With DFT (r2SCAN), we obtain for IrPt4Ag3 in P3m1 (+1.5% biaxial strain in the (0001) plane) a calculated band gap of 0.00 eV.

With DFT (LDA), we obtain for MnWP2 in P63/mmc an elastic constant C33 of 428.0 GPa, an elastic constant C44 of 215.8 GPa, a largest spin moment on one atom of 1.293 μB, a magnetocrystalline anisotropy (positive for an easy axis) of -0.143 meV/atom, a magnetocrystalline anisotropy per volume (positive for an easy axis) of -1.780 MJ/m³ and an orbital moment of the most magnetic element of 0.014 μB.

With DFT (r2SCAN), we obtain for Ba2Au3Se2Te2 in I4/mmm a density of 7.173 g/cm³, a mean distance to the nearest neighbour of 2.830 Å, a lattice constant a of 5.454 Å, a lattice constant c of 19.90 Å and a mean distance from the Au site to its 4 nearest neighbours of 2.740 Å.

With MACE-MPA-0 (machine-learned potential), we obtain for LaZr2Pb in Cmcm a formation energy of -0.33 eV per atom.

Calculations on IrB2 in Pmmn (at 20 GPa) with TPSS yield a density of states within about 0.2 eV of the Fermi level of 0.275 states/eV per atom.

With DFT (r2SCAN), we obtain for HfCu4Zn in F-43m (-1.5% uniaxial strain along [110], other dimensions held) a mean distance to the nearest neighbour of 2.529 Å, a shortest distance from Hf to its first shell of neighbours of 2.810 Å and a longest distance from Hf to its first shell of neighbours of 2.959 Å.

With DFT (r2SCAN), we obtain for Be8HfSc3 in Fmmm a formation energy of -0.09 eV per atom.

Calculations on PtAg3Cu4 in Pmm2 with PET-OMat-S (machine-learned potential) (remark: without LO-TO splitting) yield a highest zone-center phonon of 207 cm⁻¹.

Calculations on BaTeF6 in C2/m with DFT-PBEsol yield a formation energy of -2.70 eV per atom.

With DFT (r2SCAN), we obtain for SrPtSi3 in I4mm a density of states within about 0.2 eV of the Fermi level of 0.284 states/eV per atom.

With MACE-MPA-0 (machine-learned potential), we obtain for FeCo5Mg2 in I4/mmm a formation energy of 0.08 eV per atom.

With DFT (r2SCAN), we obtain for ZrNbFe3Co in R3m (remark: doubtful: it includes the strain energy of another functional's geometry) a formation energy of -0.05 eV per atom.

With HSE06+D3, we obtain for HgInTeI in P3m1 (+1.6% biaxial strain in the (0001) plane, other dimensions held) a mean distance to the nearest neighbour of 2.808 Å, a shortest distance from In to its first shell of neighbours of 2.675 Å and a longest distance from In to its first shell of neighbours of 2.857 Å.

Calculations on La4Zn3 in R-3 with DFT-PBEsol yield a volume of 25.9 Å³ per atom.

With MACE-MPA-0 (machine-learned potential), we obtain for In4Ga2AlAs7 in C2 a volume of 27.0 Å³ per atom.

Calculations on La4NbAs2Te in P2/m with hybrid DFT (HSE06) yield a calculated band gap of 0.00 eV.